Calculated properties

Crystal  System  Functional  Remark  Defect level (0/-1) above EV of germanium [eV]
interstitial H near the interface of GeO2 on Ge(001)  2.5 Å into the Ge from interface 2, bonded to 1 O at charge +1, bonded to 1 Ge at charge -1  r²SCAN  one site in one model; one charge is only metastable; includes a wider rearrangement of the stack; the same calculation in HSE06 missed its lab check  -0.04